At the r²SCAN+rVV10 level, Mg2Ge5ZnO8 (P4mm) (at 1 GPa) shows an average volume per atom of 13.3 Å^3/atom. At the PBEsol level, ScTi2NiO6 (R3, #146) shows an average volume per atom of 10.4 Å^3/atom. According to LDA, HgIrF6 (R-3, #148) has an average volume per atom of 12.2 Å^3/atom. At the PBEsol level, Pb2Cd2S3Se (P4/mmm, #123) shows an average volume per atom of 23.5 Å^3/atom. According to CHGNet 0.3.0 (machine-learned potential), NaRuBiSbO6 (R3, #146) (-1.2% biaxial strain in the (0001) plane) has an average volume per atom of 13.6 Å^3/atom. According to r²SCAN, Mo5Pd (Cmmm, #65) has an average volume per atom of 15.6 Å^3/atom. According to rev-vdW-DF2, Zr2SnS6 (P-3m1, #164) has an average volume per atom of 22.6 Å^3/atom. According to HSE06, Mn2Al3Ga3 (C222) (-1.2% biaxial strain in the (001) plane) (remark: doubtful) has an average volume per atom of 15.8 Å^3/atom. According to r²SCAN, Hg4STe3 (P-43m) has an average volume per atom of 33.1 Å^3/atom. According to PBEsol, B5PAs3Sb (R3m, #160) has an average volume per atom of 14.1 Å^3/atom. According to BEEF-vdW, RhPdNi2Ga2 (P4mm) has an average volume per atom of 13.9 Å^3/atom. According to MS2, CaLa2ZrO6 (R-3) has an average volume per atom of 14.8 Å^3/atom.